1. CoSi₂(111) (bare, Si-Co-Si termination), N atom (bonded to 2 C and Zr, and to Si of the surface; one of 3 alike) of intact adsorbed ZrCp(NMe2)3, coverage 0.91 per nm²: r²SCAN ΔSCF on r²SCAN+rVV10 geometries (remark: not checked against measurements) N 1s photoemission binding-energy shift ΔEb from the N site bonded to 2 C and Zr in the gas-phase (C5H5)Zr(NMe2)3 precursor, corrected by adding the surface's pre-adsorption work function 1.39 eV, initial-state part of the N 1s shift (relative to N bonded to 2 C and Zr in gaseous ZrCp(NMe2)3, after adding the adsorbate-free surface's work function) 3.46 eV, final-state (screening) part of the N 1s shift (relative to N bonded to 2 C and Zr in gaseous ZrCp(NMe2)3, after adding the adsorbate-free surface's work function) -2.07 eV
2. BuNH2 adsorbed on Ru(0001), with a quarter layer of O in hcp hollows (2×2), coverage 0.99 per nm², intact: r²SCAN+rVV10 shortest interfacial N-Ru bond, adsorbate N to substrate Ru 2.22 Å, smallest H-acceptor separation among adsorbate-donated N-H···O hydrogen bonds 2.26 Å, largest C-N bond length change upon adsorption 0.028 Å, largest change in C–C bond distance upon adsorption -0.012 Å
3. the aqueous cleavage of the Ge-Ge bond of GeH(GeH3)F-GeH3 (a cluster model of germanium) by F⁻, 3 further explicit waters, etchant at 1 mol/L, associative path: ωB97M-V/SMD//B3LYP-D4 (remark: this method missed its lab check; the change with temperature is unreliable; ωB97M-V's barriers for Ge and SiGe are far above those from measured etch rates) Δ‡G at 80 °C (greatest increase from the reactants or any preceding local minimum) 137.1 kJ/mol, decadic logarithm of the Eyring–Polanyi rate per bond in s⁻¹ at 80 °C with etchant at 1 mol dm⁻³ -7.4
4. α-cristobalite SiO2(101) with 4.9 single silanols per nm², reaction O-Hf(MeCp)2(OMe)* + H2O → O-Hf(MeCp)2(OH)* + MeOH (co-reactant's ligand exchange; following O-H* + Hf(MeCp)2Me(OMe) → O-Hf(MeCp)2(OMe)* + CH4; the grafted Hf is bonded to one O of the surface), 1.63 nm² cell: transition-state theory on HSE06-D3(BJ)//r²SCAN+rVV10 (remark: r2SCAN+rVV10 missed its lab check on barriers; a higher saddle may lie on the way) log10(k/s⁻¹) from the adsorbed state at 300 °C -0.4, log10(k/s⁻¹) from the adsorbed state at 400 °C 1.4
5. the transition state of the gas-phase silylation AlH(CH3)2 + Si2Cl6 → Al(SiCl3)(CH3)2 + SiHCl3, singlet path: ωB97X-D3(BJ) Al···H separation in the bond undergoing cleavage 1.85 Å, order of the breaking aluminum-hydrogen bond from Mayer analysis 0.27, r_Si–Si (bond being broken) 2.52 Å, breaking Si···Si Mayer bond order 0.70, Al···Si separation in the nascent bond 2.82 Å, Mayer bond order of the forming Al-Si bond 0.13
6. an N dangling bond (backed by two Si) near the interface of Si2N2O on Si(001), 0.9 Å into the amorphous Si2N2O from interface 1, total charge 0, reaction: N• + H2 → N-H + H: r²SCAN (remark: one path at one site in one model; the released atom ends up bonded, not free; an end point may not be fully relaxed; more than one step, with one saddle converged; the path dips below its start; not checked against measurements) forward activation energy 1.05 eV
7. substrate-free film of 6 cation layers cut parallel to (0001) from a wurtzite-type AlN crystal (P63mc), 2×2 cell, with 2 × (OH⁻ added on the positive face and H⁺ added on the negative face) per 33 Å² cell: r²SCAN on r²SCAN+rVV10 geometries (remark: not checked against measurements; unsure, as the film's gap is nearly or fully closed in r2SCAN+rVV10; sensitive to the arrangement of H) E_vac at the face with positive polarisation charge referenced to E_vac at the face with negative polarisation charge -3.11 eV
8. the gas-phase dissociative ionization e⁻ + ZrH3(SH) → ZrH2(SH)⁺ + H + 2 e⁻: CCSD(T)//ωB97X-D3(BJ) (remark: not checked against measurements) reaction threshold energy from thermochemistry at 0 K 10.23 eV
9. gas-phase dissociation Rh(MeCp)(C2H4)⁻ → Rh(C2H4) + MeCp⁻: ωB97M-V//ωB97X-D3(BJ) (remark: not checked against measurements) ΔE_diss(0 K) 2.49 eV
10. SiC (P6₃mc), Si PKA, 4H polytype, on one of the polytype's inequivalent sites, bonded to 4 C, 192-atom cell at 0 K, kicked along [0.71 0.07 -0.78 1], 22° from pointing at a bonded neighbour, on a line that passes 0.7 Å from the C atom 1.8 Å ahead, one trajectory after a recoil of 67.5 eV: r²SCAN (remark: not checked against measurements) max. PE over trajectory frames (perfect lattice taken as zero) 51.54 eV
11. elementary step CHCHCHCCCHO* + O* → CCHCHCCCHO* + OH* on Ir(211): RPBE//rev-vdW-DF2 ΔE‡ from the separately adsorbed reactants 2.32 eV
12. short-circuited capacitor of orthorhombic Pca2_1 HfO₂(001) with TaN(001) electrodes, 8 cation planes thick, rock-salt TaN strained to fit the film, abrupt single-domain model, polarization counted from cubic fluorite: RPBE on r²SCAN+rVV10 geometries (remark: the same calculation in HSE06 missed its lab check; the electrode is strained by up to 6.4%; an electrode reconstructed) n-type Schottky barrier with polarisation pointing away from the interface 1.68 eV, Φn (P pointing toward the interface) 0.98 eV, p-type SBH (polarization away from the interface) 2.85 eV, hole SBH at the interface on the head side of the polarization vector 3.55 eV
13. CH₃N(CH₂)CHCH(CH₃)O(ads) on NiSi₂(111) with Si termination: RPBE//rev-vdW-DF2 (remark: the same calculation in rev-vdW-DF2 missed its lab check) E_f (vs. CH₄(g), NH₃(g), H₂O(g), H₂(g)) 5.89 eV
14. perovskite-type LaScO₃, (110) film at 0% biaxial strain, space group P-1: r²SCAN+rVV10 (remark: not checked against measurements) effective coordination number (ECoN) of Sc 6, maximum Sc displacement from the ideal position 0.00 Å, maximum O displacement from the ideal position 0.58 Å
15. amorphous indium gallium zinc oxide with an atomic ratio of In:Ga:Zn = 1:3:6, Ga atom (bonded to 4 O; 2.92 Å from the defect) at an O vacancy holding one H (charge +1; as H on metal; the missing O was bonded to 1 In, 2 Ga and 1 Zn; nearest metals Ga at 1.8 Å, Zn at 1.9 Å, In at 2.6 Å, Ga at 2.9 Å and Ga at 3.3 Å): r²SCAN (remark: such values missed their lab check; a learned potential made the glass; includes a lasting rearrangement of the glass) ⁷¹Ga quadrupolar coupling constant C_Q 20.2 MHz, EFG asymmetry parameter η 0.81
16. amorphous InGaZnO4 of low density (5.24 g/cm³), O atom (neighbours In at 2.05 Å (which has 5 O), Zn at 2.06 Å (4 O), Zn at 2.06 Å (4 O), Zn at 2.09 Å (4 O)), defect-free, quenched sample 4, 1 eV broadening, energy scale calibrated to ZnO's measured peak: r²SCAN with half a core hole (remark: such values missed their lab check; a learned potential made the glass) E_onset (O K-edge, σ = 0.25 Mb) 531.17 eV, O K-edge absorption centroid position in the 528–548 eV window 538.41 eV, X-ray absorption peak energy Ep (O K edge, 1st of 2 peaks) 536.8 eV, energy of the 2nd of 2 maxima in the oxygen K-edge X-ray absorption spectrum 547.0 eV
17. an O vacancy near the interface of HfO2/SiO2 on Si(001), 3.5 Å into the amorphous HfO2 from interface 2, the first interface of SiO2 with HfO2, at a site bonded to 3 Hf: r²SCAN (remark: one site in one model; one charge is only metastable; the defect moves or rebonds away from this site; a nearby site is lower; a lower state of another sort isn't counted; a lower structure may be missing; the same calculation in HSE06 missed its lab check) ε(+2/+1) − E_VBM, Si 2.15 eV
18. dissociative attachment process e + HfF₃(NH₃) → F⁻ + HfF₂(NH₃) in the gas phase: ωB97M-V//ωB97X-D3(BJ) (remark: not checked against measurements; the spin-orbit correction may lower a closed shell slightly too much) reaction threshold energy from thermochemistry at 0 K 3.28 eV
19. monoclinic HfO₂ (P21/c) alloyed with Ti at 6.25% of the metal sites, clamped to the polar phase's (111) plane at +3% biaxial strain, in its own lowest orientation, one quasi-random Hf30Ti2O64 cell: r²SCAN+rVV10 mean Born effective charge on Ti atoms 5.10 e, mean Born effective charge on Hf atoms 5.18 e, mean Born effective charge on O atoms -2.59 e
20. gaseous TiS, name: titanium monosulfide: binary-encounter-Bethe (BEB) theory on Hartree-Fock orbitals with an ωB97M-V threshold (remark: not checked against measurements; Hartree-Fock's electronic state may differ from DFT's) σ_ion (total, electron impact, 8 eV) 0.239 Å², σ_ion (total, electron impact, 10 eV) 1.16 Å², σ_ion (total, electron impact, 12 eV) 2.58 Å², σ_ion (total, electron impact, 15 eV) 4.44 Å², σ_ion (total, electron impact, 20 eV) 6.51 Å², σ_ion (total, electron impact, 30 eV) 8.54 Å²
21. gas-phase reaction Ti(nPr)4 → Ti(nPr)3 + nPr: r²SCAN-D4//PBE0-D3(BJ) bond strength as the dissociation enthalpy at T = 298 K 249.1 kJ/mol
22. porous organosilicate glass (SiCOH) with two methyl groups to three Si (modelled as Si27C18O45H54), reaction Si-O + H2O → Si-OH + H-O of one molecule with one Si-O bond, at one 1.62 Å bond picked as typical, with the attacked Si bonded to 3 O and 1 C, and the leaving O to 2 Si at an angle of 141° to the bond: r²SCAN+rVV10 (remark: barely checked against measurements; the glass is a bond-switching model; probably about 0.2 eV too low, to judge by coupled cluster on molecules) ΔE‡ (relative to the separated gas molecule and glass) 1.32 eV, E_act with respect to the molecule's most favorable state next to the bond 1.70 eV
23. CH₂ adsorbed on the Si-terminated (112) surface of tetragonal MoSi₂: rev-vdW-DF2 (remark: this method missed its lab check) formation energy (reference species: CH₄(g), H₂(g)) 0.59 eV
24. FeSi-type RuSi, Alᵢ center: DD-RSH-CAM (remark: this charge state isn't settled) closest aluminum–silicon distance, charge state +3 2.26 Å, closest aluminum–silicon distance, charge state +2 2.26 Å
25. unsupported (011) nanosheet comprising 12 cationic layers of orthorhombic Pca21-HfO₂, polar axis c, with 1 × (F⁻ added on the positive face and O replaced by F on the negative face) per 37 Å² cell: r²SCAN+rVV10 (remark: not checked against measurements) ECoN in cation layer 1 (numbered from the positive face of the polarization) 5.5, ECoN in cation layer 2 (numbered from the positive face of the polarization) 6.5, ECoN in cation layer 3 (numbered from the positive face of the polarization) 6.8, ECoN in cation layer 4 (numbered from the positive face of the polarization) 6.7, ECoN in cation layer 5 (numbered from the positive face of the polarization) 6.8, ECoN in cation layer 6 (numbered from the positive face of the polarization) 6.8
26. product complex of the gas-phase abstraction Rh(acac)(cod) + OH → Rh(cyclo[CH2CH2CHCHCH2CHCHCH])(acac) + H2O, doublet; acac: acetylacetonate, cod: 1,5-cyclooctadiene: PW6B95-D3(BJ)//ωB97X-D3(BJ) (remark: not checked against measurements) enthalpy relative to the separated reactants at 298 K -141.5 kJ/mol
27. aqueous cleavage of the Zr-O bond of Zr(OH)3-OSi(OH)3 (a cluster model of a silicate of Zr) by water, 3 further explicit waters, in pure water, hydrolysis: ωB97M-V/SMD//B3LYP-D4 (remark: this method missed its lab check; the change with temperature is unreliable; the metal has fewer neighbors than in many solids, so may react far more easily than its film; the metal may hold too few waters; ωB97M-V's barriers on metals are below measured ones; forms with a further bridge, which can be much lower, were left out) Δ‡G at 80 °C (greatest increase from the reactants or any preceding local minimum) 56.2 kJ/mol, log10 of the Eyring rate constant per bond (s⁻¹) in pure water at 80 °C 4.6, Δ‡G at 160 °C (greatest increase from the reactants or any preceding local minimum) 58.7 kJ/mol, log10 of the Eyring rate constant per bond (s⁻¹) in pure water at 160 °C 5.9
28. I2 adsorbed on Al-terminated Al3Ta(110): r²SCAN+rVV10//rev-vdW-DF2 (remark: the same calculation in rev-vdW-DF2 missed its lab check on binding energies; some starts fell apart, so it may be short-lived) harmonic Gibbs free energy of adsorption at 10 Pa and 200 °C -0.35 eV, harmonic Gibbs free energy of adsorption at 10 Pa and 300 °C -0.12 eV, harmonic Gibbs free energy of adsorption at 10 Pa and 400 °C 0.11 eV
29. gas-phase reaction HfCp2Cl2 + C6H5OH → Hf(OC6H5)CpCl2 + CpH, second reactant: a molecular model of a phenolic hydroxyl; surface modeled: an oxidised carbon mask, or a resist: PBE0-D3(BJ)//ωB97X-D3(BJ) (remark: not checked against measurements) molar reaction enthalpy ΔrH at T = 298 K -2.3 kJ/mol
30. Ag (Fm3̄m), freestanding [111]-oriented nanowire, 0.56 nm in diameter,, 10 atoms per repeat: r²SCAN (remark: partly reconstructed from the ideal cut) average relaxation-induced bond strain with respect to the ideal as-cut geometry -1.6 %, maximum internuclear distance across the wire 4.5 Å
31. amorphous indium gallium zinc oxide with an atomic ratio of In:Ga:Zn = 2:1:2, In atom (neighbours O at 2.02, 2.06, 2.07 and 2.21 Å; nearest metal Zn at 3.22 Å; 4.46 Å from the defect) at an O vacancy (charge +1; the missing O was bonded to 1 In and 3 Zn; nearest metals In at 2.2 Å, Zn at 2.2 Å, Zn at 2.3 Å, Zn at 2.5 Å and Zn at 3.7 Å): r²SCAN (remark: not checked against measurements; a learned potential made the glass; it may ionize in a larger cell; this method's Ga and In couplings were 30 to 70% too small in two measured radicals; the isotropic part lacks core polarization; this form is never the stable one in HSE06) isotropic ¹¹⁵In HFCC 84.2 MHz, principal ¹¹⁵In hyperfine coupling constant of least magnitude 81.9 MHz, intermediate-magnitude principal value of the ¹¹⁵In hyperfine tensor 82.2 MHz, largest-magnitude eigenvalue of the In-115 hyperfine matrix 88.5 MHz
32. β-ZrF₄(100) slab with one ZrF₄ unit added, reaction ZrCl2* + F* + SiCl4(g) → ZrCl3* + SiFCl3(g) at the added Zr atom (originally bonded to 6 F), 1.54 nm² cell: HSE06-D3(BJ)//r²SCAN+rVV10 (remark: not checked against measurements) reaction energy for uptake of the ligand -0.30 eV